r2SCAN+rVV10 gives an unsupported 8-cation-layer HfO2 (011) slab cleaved from the monoclinic P21/c phase (pristine surfaces, ε_biaxial = +1.5%) (remark: the same calculation in HSE06 missed its lab check; the k-mesh can miss a band edge) an average bulk-referenced IP of the two surfaces of 6.25 eV.